Q: What does transition-state theory on r2SCAN+rVV10 give for the etch step (*Si)3Si• + PF5(g) → (*Si)3SiF + PF4(g) (the dangling bond taking F from PF5) on Si(111), with one H on each top Si atom (1.15 nm² cell) (remark: this method missed its lab check on barriers; semilocal DFT tends to lower or remove radicals' barriers)?
A: The log10 reaction rate (s⁻¹ per free site, from gas, 1 Torr, 25 °C) is -7.9, the log10 reaction rate (s⁻¹ per free site, from gas, 1 Torr, 250 °C) is -3.4, the log10 reaction rate (s⁻¹ per free site, from gas, 1 Torr, 600 °C) is -0.7, the common logarithm of the rate coefficient in s⁻¹ for crossing the barrier from the adsorbed state at 25 °C is -0.2 and the common logarithm of the rate coefficient in s⁻¹ for crossing the barrier from the adsorbed state at 250 °C is 5.4.

Q: What does transition-state theory on rev-vdW-DF2//r2SCAN+rVV10 give for the reaction O-H* + MoOCl4 → O-MoOCl3* + HCl (first ligand exchange) on silanol-terminated SiO2(101) in the α-cristobalite structure, αOH = 4.9 OH/nm² (single silanols only) (1.63 nm² cell) (remark: r2SCAN+rVV10 missed its lab check on barriers; the products lie above the transition state)?
A: The base-10 logarithm of the per-site rate (s⁻¹, per free site) of barrier crossing from the gas at 1 Torr and 100 °C is 4.2, the base-10 logarithm of the per-site rate (s⁻¹, per free site) of barrier crossing from the gas at 1 Torr and 200 °C is 3.4, the base-10 logarithm of the per-site rate (s⁻¹, per free site) of barrier crossing from the gas at 1 Torr and 300 °C is 2.9, the base-10 logarithm of the per-site rate (s⁻¹, per free site) of barrier crossing from the gas at 1 Torr and 400 °C is 2.6, the log10 of the rate coefficient in s⁻¹ for crossing the barrier out of the adsorbed state at 100 °C is 7.4 and the log10 of the rate coefficient in s⁻¹ for crossing the barrier out of the adsorbed state at 200 °C is 8.6.

Task: estimate the transition-state theory on RPBE//r2SCAN+rVV10 result for the reaction PH3(g) → PH2* + H* (dissociative adsorption; PH2 goes to the Si atom and H to the Ge atom) at the two atoms of one dimer (bare Si and bare Ge) on otherwise H-terminated Si(001)-(2×1) (2.36 nm² cell) (remark: r2SCAN+rVV10 missed its lab check on barriers).
Answer: base-10 logarithm of the per-site rate (s⁻¹, per free site) of barrier crossing from the gas at 1 Torr and 400 °C 1.2, base-10 logarithm of the per-site rate (s⁻¹, per free site) of barrier crossing from the gas at 1 Torr and 600 °C 1.5, base-10 logarithm of the per-site rate (s⁻¹, per free site) of barrier crossing from the gas at 1 Torr and 800 °C 1.7, base-10 logarithm of the per-site rate (s⁻¹, per free site) of barrier crossing from the gas at 1 Torr and 1000 °C 1.9, log10 of the rate coefficient in s⁻¹ for crossing the barrier out of the adsorbed state at 400 °C 7.6 and log10 of the rate coefficient in s⁻¹ for crossing the barrier out of the adsorbed state at 600 °C 8.7